First-principles data

Within a learned potential, on a structure that the potential relaxed and DFT didn't, Hg1 O3 Ti1 [R3c] is found to have a volume of the MLFF-optimized structure without DFT optimization of 11.29 Å³/atom, a MLFF formation energy E_form of the MLFF-optimised structure without DFT re-optimisation of -2.109 eV per atom and a MLP-predicted formation energy with respect to competing phases for a structure relaxed by the MLP only, without DFT of 32 meV per atom. Within r²SCAN+rVV10, N4 Th3(01-15) [R-3m] (remark: about 1.2 eV more on a face of like energy) is found to have a semilocal ionisation potential IP = E_vac − EV of 3.49 eV and a semilocal electron affinity χ = E_vac − EC of 1.76 eV. Within r²SCAN+rVV10, As2 Ba2 F1 In1 [I-42d] is found to have a density of 5.43 g/cc, a formation energy with respect to competing phases of 101 meV per atom and an E_coh per atom of 4.12 eV per atom. The (100) surface of MnCo2Ir5 [Amm2] (slab: large) was studied in RPBE, where its RPBE-calculated nitrogen adsorption energy ΔE_N* equals -0.69 eV, its RPBE-calculated oxygen adsorption energy ΔE_O* equals 0.37 eV and its nitrogen adsorption energy minus oxygen adsorption energy calculated with the RPBE functional equals -1.06 eV.